Computed values

We ran PBEsol on Ti2MnIr2CoAl2 (P-4m2, No. 115) and found that its DOS within ~0.4 eV of E_F is 0.504 states/eV per atom, its spin polarization ratio near the Fermi energy is 19.63 % and its largest local spin magnetic moment μ_spin is 0.296 μ_B.
We ran r2SCAN on Nb substituting for Sc in ScB4 (P4/mbm) (1 in 8) and found that its DOS within ~0.4 eV of E_F is 0.145 states/eV per atom.
We ran HSE06 on CuO (I4/m) and found that its DOS within ~0.4 eV of E_F is 0.401 states/eV per atom.
We ran r2SCAN on aluminum on the arsenic site in Pd7ZnAs2Te2 (I4/mmm, No. 139) (site fraction 1/4) and found that its DOS within ~0.4 eV of E_F is 0.438 states/eV per atom.